The band of the Si-H stretch of SiH bonded to three Si (one mode per cell) at the reacting site after the step SiH3Cl(g) → SiH2Cl* + H* (at neighbouring atoms of two dimers in one row (bare Si and bare Ge)) on clean Si(001)-2×1 (2.4 nm² cell) was studied in r2SCAN+rVV10 (remark: not checked against measurements; the product may have lower forms), where its IR intensity per cell with the field normal to the surface equals 12 km/mol.